formula & symmetry & system & method & result \\
\hline
ordered Ga$_{0.2}$Al$_{0.8}$N & Imm2 & - & r2SCAN+D3(BJ)-ATM & computed smallest direct gap 3.783 eV \\
ordered CsGaSe$_{0.5}$Te$_{1.5}$ & C2 & - & DFT-HSE06 & computed smallest direct gap 2.172 eV \\
NaCaScF$_{6}$ & P3 & - & PET-MAD-S 1.6 (machine-learned potential) & volume 11.1 Å³/atom \\
AgGaAl$_{5}$ & P4/mmm & - & DFT-PBEsol & phonon-limited resistivity at 300 K 9.3 μΩ cm \\
CaBi$_{2}$SO$_{3}$ & Cm & - & DFT-PBEsol & mean electron effective mass 0.44 m_e \\
sinoite (Si$_{2}$N$_{2}$O) & - & - & DFT-PBEsol & computed smallest direct gap 4.939 eV \\
Cr$_{3}$Si & Fm$\bar{3}$m & +1.6% uniaxial strain along [001] & DFT (LDA) & density of states within about 0.2 eV of the Fermi level 0.961 states/eV per atom; mean Fermi velocity 2.942 10⁵ m/s; largest spin moment on one atom 0.000 μB \\
CsClF$_{6}$ & R$\bar{3}$m & -1% uniaxial strain along [11-20] & r2SCAN+rVV10 & volume 16.9 Å³/atom \\
Cu$_{3}$TaS$_{3}$Se & R3m & - & DFT-PBEsol & elastic Debye temperature 268.9 K \\
Mg3Ge2CN6 & C2/m & - & DFT (LDA) & computed band gap 1.54 eV \\
ZrWC & P-62m & - & LAK & density of states within about 0.2 eV of the Fermi level 0.711 states/eV per atom \\
HfSnPtSe$_{6}$ & P312 & - & vdW-DF-cx & mean electron effective mass 0.60 m_e \\